Simulation summary

A Zn atom (bonded to 4 O; 2.80 Å from the defect) at an O vacancy holding two H (charge 0; as two H on metals; the missing O was bonded to 4 In; nearest metals In at 2.1 Å, In at 2.3 Å, In at 2.3 Å, In at 2.5 Å and Zn at 3.5 Å) in low-density amorphous InGaZnO₄ (5.53 g/cm³) was studied in HSE06 on r2SCAN geometries (remark: such values missed their lab check; a learned potential made the glass; the structure isn't a minimum in HSE06), where its electric quadrupole interaction constant C_Q(⁶⁷Zn) equals 11.9 MHz.